r2SCAN-D4//ωB97X-D3(BJ) gives the gas-phase dissociation SiCpCl → SiCl + Cp (remark: not checked against measurements) a dissociation energy at 0 K of 3.07 eV.
LAK ΔSCF on r2SCAN geometries predicts that an O atom (neighbours Ga at 1.89 Å (which has 5 O), Ga at 1.89 Å (3 O), Ga at 1.92 Å (6 O); 2.79 Å from the defect) at interstitial H (charge -1; as H on metal; nearest metals Ga at 1.6 Å, Ga at 2.4 Å, Ga at 2.6 Å, Ga at 2.9 Å and Ga at 2.9 Å) in amorphous form of Ga2O3 (remark: not checked against measurements; a learned potential made the glass; the structure isn't a minimum in HSE06; usually not the lowest form at this charge; without the cell's charged background, about 0.2 eV higher per unit of positive charge) has an O 1s binding energy relative to the average for oxygen in the defect-free film of -0.43 eV.